First-principles data

| Crystal | System | Theory | Remark | Molecular adsorption energy (negative if bound) [eV] |
|---|---|---|---|---|
| clean ruthenium (0001) surface | tricarbonyl(1,3-cyclohexadiene)ruthenium adsorbed on a full inhibitor layer of butanethiol (bound by BuSH → C4H9S* + ½ H2; 5.7 per nm²), supercell area of 1.57 nm² | r²SCAN+rVV10 | not checked against measurements | -0.47 |
| β-Si3N4(0001) with 6.0 × 10¹⁴ cm⁻² OH and 6.0 × 10¹⁴ cm⁻² NH | tricarbonyl(trimethylenemethane)ruthenium adsorbed on a full inhibitor layer of (dimethylamino)trimethylsilane (bound by SiMe3(NMe2) + H* → SiC3H9* + C2H7N; 2.0 per nm²), less one molecule per cell,, supercell area of 1.50 nm² | rev-vdW-DF2//r²SCAN+rVV10 | not checked against measurements; the slab has a lower form | -0.57 |